Computed values

With r2SCAN meta-GGA, we obtain for Mg2CdO3 (space group Immm) an ε(0) of 18.3. With r2SCAN meta-GGA, we obtain for Ba2SiS4 (space group P21/m) an ε(0) of 12.1. Calculations on RbHgScF6 (space group P312) (under uniaxial strain of -2.4% in the [11-20] direction) with r2SCAN meta-GGA yield an ε(0) of 7.6. With DFT (PBEsol), we obtain for K2Li2SeTe (space group P4mm) (under uniaxial strain of +2.4% in the [110] direction, other dimensions fixed) an ε(0) of 9.2. Calculations on Mg3CdO2S2 (space group C2) (using the Mg3ZnO2S2 cell parameters) with r2SCAN meta-GGA yield an ε(0) of 7.1. With r2SCAN meta-GGA, we obtain for In4S2Te3Se (space group P1) an ε(0) of 11.9. Calculations on NaLiCuPS4 (space group I-4) ((001) in-plane biaxial strain of +1.6%, no out-of-plane cell relaxation) with r2SCAN meta-GGA yield an ε(0) of 9.0. Calculations on Mg4Cd2TeSe5 (space group P1) (+1% uniaxial strain along [001]) with r2SCAN meta-GGA yield an ε(0) of 7.8.